[harmonic transition-state theory on optB88-vdW//rev-vdW-DF2] the reaction cyclo[CH2CH2CH2CH2CH2]* → cyclo[CH2CH2CH2CH2CH]* + H* on Rh(111) (remark: the same calculation in rev-vdW-DF2 missed its lab check on barriers): log10 of the forward rate constant in s⁻¹ (200 °C) = 6.2, log10 of the forward rate constant in s⁻¹ (300 °C) = 7.3, log10 of the forward rate constant in s⁻¹ (400 °C) = 8.1, log10 of the backward rate constant in s⁻¹ (300 °C, per site at unit coverages) = 7.5, log10 of the reaction probability per collision from the gas (300 °C) = -2.5
[harmonic transition-state theory on r2SCAN+rVV10//rev-vdW-DF2] CH2C(O)CHC(C)O(a) → CH2C(O)CHCO(a) + C(a) on the ruthenium (10-11) surface (remark: the same calculation in rev-vdW-DF2 missed its lab check on barriers): log10 of the forward rate constant in s⁻¹ (200 °C) = -2.3, log10 of the forward rate constant in s⁻¹ (300 °C) = 0.6, log10 of the forward rate constant in s⁻¹ (400 °C) = 2.7, log10 of the backward rate constant in s⁻¹ (300 °C, per site at unit coverages) = -8.7
[harmonic transition-state theory on r2SCAN+rVV10//rev-vdW-DF2] CH2CH(CH2)O* dissociation to CH2CHCH2* + O* at the (211) surface of iridium (remark: the same calculation in rev-vdW-DF2 missed its lab check on barriers): log10 of the forward rate constant in s⁻¹ (200 °C) = 6.3, log10 of the forward rate constant in s⁻¹ (300 °C) = 7.6, log10 of the forward rate constant in s⁻¹ (400 °C) = 8.5, log10 of the backward rate constant in s⁻¹ (300 °C, per site at unit coverages) = -7.8
[harmonic transition-state theory on RPBE//rev-vdW-DF2] Al(CH3)2I* dissociation to Al(CH3)2* + I* at the (111) surface of molybdenum: log10 of the forward rate constant in s⁻¹ (200 °C) = 11.5, log10 of the forward rate constant in s⁻¹ (300 °C) = 11.6, log10 of the forward rate constant in s⁻¹ (400 °C) = 11.7, log10 of the backward rate constant in s⁻¹ (300 °C, per site at unit coverages) = 7.6, log10 of the reaction probability per collision from the gas (300 °C) = 0.0
[harmonic transition-state theory on RPBE//rev-vdW-DF2] conversion of SiH4* and Cl* into SiH3* and HCl* over the silicon-terminated (10-11) facet of hexagonal MoSi2: log10 of the forward rate constant in s⁻¹ (200 °C, per site at unit coverages) = -5.1, log10 of the forward rate constant in s⁻¹ (300 °C, per site at unit coverages) = -2.1, log10 of the forward rate constant in s⁻¹ (400 °C, per site at unit coverages) = 0.0, log10 of the backward rate constant in s⁻¹ (300 °C, per site at unit coverages) = 2.2
[harmonic transition-state theory on rev-vdW-DF2] elementary step CCCCC* + * → CCC* + C2* on Al-terminated Al3Ti(110) (remark: this method missed its lab check on barriers): log10 of the forward rate constant in s⁻¹ (200 °C) = 2.3, log10 of the forward rate constant in s⁻¹ (300 °C) = 4.3, log10 of the forward rate constant in s⁻¹ (400 °C) = 5.7, log10 of the backward rate constant in s⁻¹ (300 °C, per site at unit coverages) = -1.6